At the rev-vdW-DF2 level, Hf(cyclo[CCHCHCHCH])CpCl adsorbed on Hf/N-terminated HfN(100) shows a r(Hf–Cl) within the adsorbate of 2.50 angstrom.

According to rev-vdW-DF2, an ordered monolayer of the thiol C2H6S (R-SH → RS* + ½ H2, R = ethyl) on clean RuAl(110) surface (areal density 3.99 nm⁻², 1-molecule supercell) (remark: this kind of calculation missed its lab check; r2SCAN+rVV10's magnetism here may be an artefact) has a monolayer height, measured from the uncoated surface's highest atom to the molecules' highest atom with H omitted of 3.9 angstrom.

According to HSE06 ΔSCF on r²SCAN+rVV10 geometries, a C atom (in C9H17N2Zr; bonded to H, 2 C and Zr; one of 5 alike) of the adsorbed product of the step N-H* + ZrCp(NMe2)3 → N-Zr(C5H5)(NMe2)2* + HNMe2 on (NH2 + H)/AlN(10-10) (one Al-NH2 bond per top Al, one N-H bond per top N) (coverage 1.08 × 10¹⁴ cm⁻²) (remark: not checked against measurements; the product may have lower forms) has a ΔE_B(C 1s) relative to C(H, 2 C, Zr) in gaseous ZrCp(NMe2)3 of -1.36 eV.

At the RPBE//r²SCAN+rVV10 level, the reaction HfCl2* + F* + SiCl4(g) → HfCl3* + SiFCl3(g) at a top Hf atom (originally bonded to 6 F) on (-111)-oriented HfF4 surface (1.78 nm^2 surface supercell) (remark: not checked against measurements; a state may be metastable) shows a ΔE_uptake of the ligand of 0.19 eV.

According to DD-PBE0 on HSE06 geometries, the (F_O + N_O) complex in rock-salt magnesium oxide (charge state +1, total spin 1/2, approximate point group C2) has a sum of F atomic spin populations of 0.00 electrons, a sum of Mg atomic spin populations of 0.07 electrons, a sum of N atomic spin populations of 0.80 electrons and a sum of O atomic spin populations of 0.13 electrons.

At the PBEsol on HSE06 geometries level, the (Ba_Hf + W_Hf) complex in monoclinic hafnium oxide (P2_1/c) (charge -1, spin 1/2, about C1 symmetry, nucleus: O with 1 W at 2.11 Å and 3 Hf at 2.20 to 2.30 Å, 2.11 Å from the atom with the most spin) (remark: the sign means little, as η is near 1) shows a ¹⁷O NQCC of -1.41 MHz.

According to DFT-LDA, AlN (wurtzite), Fe content 16.7% of cation sites (zero stress, one Al40Fe8N48 SQS supercell, coherent switching path through the planar layered-hexagonal structure) (remark: not checked against measurements; an electronic state is unsure) has a ferroelectric switching energy barrier of 116.9 meV per formula unit and an energy of the switched state relative to the initial state, with the dopant sites unchanged of -2.9 meV per formula unit.

According to DFT (r2SCAN), V_O with NH added, near the amorphous Al2O3/amorphous InGaZnO4 interface (depth in a-InGaZnO4 = 1.5 Å, relative to interface 1) (remark: one site in one model; shallow levels aren't counted; the passivant doesn't stay bonded at the defect; includes a wider rearrangement of the stack; a more oxidized form may be more stable) has a stable charge state at the VBM of amorphous InGaZnO4 of 6 e.

According to r²SCAN+rVV10, a threefold-coordinated Si atom (two Si neighbors, one O neighbor, one dangling bond) near the substrate interface in Si(001)/SiO2/HfO2 model 2 (0.5 Å into the Si from interface 1, the upper (001) face of Si against SiO2, total charge 0, reaction: Si• + H2 → Si-H + H) (remark: one path at one site in one model; the same calculation in HSE06 missed its lab check) has a reaction energy from isolated reactants to isolated products of 0.99 eV.

At the r²SCAN+rVV10 level, the band of the O-H stretch of weakly hydrogen-bonded OH bonded to two La (one mode per cell) at the reacting site before the step O-H* + MoO2Cl2 → O-MoO2Cl* + HCl on hydroxyl-covered (0001) facet of hexagonal-phase La2O3 (10.0 OH/nm²) (supercell cross-section 1.2 nm²) (remark: not checked against measurements; one of several forms of this termination) shows an IR band intensity per simulation cell (electric field along the surface normal) of 0.1 km/mol.

According to DFT (r2SCAN), V_C at the C core of the basal-plane 90° Shockley partial in silicon carbide (P6_3mc) (4H polytype, Burgers vector 1/3⟨1-100⟩, line along ⟨11-20⟩, glide plane (0001), core structure: glide set, with the single-period reconstruction, one defect per 12.3 Å of line) (remark: this method missed its lab check in Si; may include the metastable core's own relaxation) has a defect–dislocation interaction energy, attraction counted as positive, Fermi energy 0.51 eV above the valence band edge of 2.64 eV and a defect–dislocation interaction energy, attraction counted as positive, Fermi energy 2.07 eV above the valence band edge of 4.29 eV.

At the RPBE level, Mo substituting for Co at the coincidence interface of Si-terminated CoSi2(111) with β-Si3N4(0001) (one solute atom per 0.49 nm², matched at 4:1 surface cells, rotated by 0°, Si3N4 strained by -1.2% and -1.2%) (remark: the same calculation in r2SCAN missed its lab check; an idealized interface, with no sites tried inside the Si3N4; depends on the coverage, as the cell is narrow; the fracture surfaces are metastable) shows a Rice-Wang ΔW_sep per solute, solute retained on the cleaved CoSi2 surface (< 0 embrittling) of 0.40 eV.